DFT results

[RPBE on rescaled r²SCAN geometries] NiAl in Pm-3m, free-standing 1.86 nm thick (100) film, 13 atomic layers, both faces Al-terminated, 300 K, current along [011] (remark: not checked against measurements): width-normalised Sharvin conductance G_Sh/W = 24.6 G₀/nm, ballistic conductance normalised to cross-sectional area = 1.00 ×10¹⁵ S/m², ballistic conductance per unit area normalised by its bulk value = 1.01, conductivity relative to bulk at the same constant relaxation time = 0.964
[r²SCAN-D4//PBE0-D3(BJ)] gas-phase reaction CHCCHO → CHCCO + H: molar reaction enthalpy at 298 K = 329.5 kJ/mol